| Formula | Symmetry | Method | Result |
|---|---|---|---|
| Ti₂O₃(CNO)₂ | Cm | r2SCAN+rVV10 | frequency of the lowest-lying optical mode 93 cm-1; highest optical phonon frequency for q → 0 including the nonanalytic term 2270 cm-1; total width of the hyperbolic bands 710 cm-1; wavenumber of the lowest infrared-active vibration 93 cm-1 |
| K₂NaAlH₆ | Fm3̄m | r2SCAN+rVV10 | mass density 1.74 g cm⁻³; energy above the convex hull of competing phases -38 meV per atom; energy of cohesion 2.43 eV/atom |
| LuMoN₃ | Pna2₁ | r2SCAN+rVV10 | static dielectric constant κ 41.5 |
| Ta₄NiSi | I422 | LDA | mass density 14.76 g cm⁻³; density of states at the Fermi level 0.72 per eV per atom |
| TiGa₂ | I4₁/amd | r2SCAN+rVV10, from the optical spectrum | intraband plasma energy ħω_p 3.55 eV |
| RbLiBe2F6 | P1 | r2SCAN | optical dielectric constant 1.89 |
| SrTb₂MgO₅ | Immm | r2SCAN | E_f -3.42 eV/atom |
| half-Heusler TiRuSb | - | r2SCAN+rVV10 | E_f -0.53 eV/atom |